DFT results

Within PBE, Ga2Al5PAs6 (space group Cm) is found to have a mean Ga–neighbor distance (4 nearest neighbors) of 2.484 Å. Within PBEsol, InGaAl2P3As (space group Pm) is found to have a mean Ga–neighbor distance (4 nearest neighbors) of 2.384 Å and a mean In–neighbor distance (4 nearest neighbors) of 2.530 Å. Within PBEsol, AlGaB2N4 (space group Amm2, #38) is found to have a mean Ga–neighbor distance (4 nearest neighbors) of 1.887 Å. Sc3Ga2AlN6 (space group Cm, #8) was studied in PBEsol, where its mean Ga–neighbor distance (4 nearest neighbors) equals 1.971 Å. Ga3Nb3N8 (space group Pm, #6) was studied in PBE, where its mean Ga–neighbor distance (4 nearest neighbors) equals 1.965 Å. Ga8P6AsSb (space group Cm, #8) was studied in PBE, where its mean Ga–neighbor distance (4 nearest neighbors) equals 2.436 Å. Within PBE, In2ScGaAl4N8 (space group Cm, #8) is found to have a mean Ga–neighbor distance (4 nearest neighbors) of 1.977 Å and a mean Sc–neighbor distance (4 nearest neighbors) of 2.065 Å. InGa3As2Sb2 (space group Pm, #6) was studied in PBEsol, where its mean Ga–neighbor distance (4 nearest neighbors) equals 2.564 Å. In2GaAl2P2As3 (space group Pm) was studied in PBEsol, where its mean Ga–neighbor distance (4 nearest neighbors) equals 2.440 Å and its mean In–neighbor distance (4 nearest neighbors) equals 2.565 Å. Within r2SCAN, ScGa3Al2N6 (space group Cm) is found to have a mean Ga–neighbor distance (4 nearest neighbors) of 1.960 Å. In5Ga3Te8 (space group C2) was studied in r2SCAN, where its mean Ga–neighbor distance (4 nearest neighbors) equals 2.829 Å. Within PBE+D3(BJ), Al3GaC2O2 (space group Pm) is found to have a mean Ga–neighbor distance (4 nearest neighbors) of 2.011 Å and a mean Al–neighbor distance (4 nearest neighbors) of 1.956 Å.